We ran r2SCAN meta-GGA on cleavage on the (100) plane of KTaO3 (Pm-3m) (cubic perovskite structure) (remark: this method missed its lab check; may depend on the slab's thickness; leaves out plastic flow and lattice trapping) and found that its Griffith K_Ic for the least tough crack-front direction is 0.94 MPa m^0.5 and its Griffith fracture toughness K_Ic (max. over crack front orientations) is 0.95 MPa m^0.5.
When cleavage on the (110) plane of BeSe (F-43m) is calculated with r2SCAN meta-GGA (remark: this method missed its lab check; leaves out plastic flow and lattice trapping), the Griffith K_Ic for the least tough crack-front direction is 0.389 MPa m^0.5 and the Griffith fracture toughness K_Ic (max. over crack front orientations) is 0.415 MPa m^0.5.
We ran r2SCAN+rVV10 on cleavage along the (0001) plane of trigonal platinum(IV) selenide (P-3m1, trigonal) (1T polytype) (remark: this method missed its lab check; leaves out plastic flow and lattice trapping) and found that its Griffith K_Ic for the least tough crack-front direction is 0.106 MPa m^0.5 and its Griffith fracture toughness K_Ic (max. over crack front orientations) is 0.107 MPa m^0.5.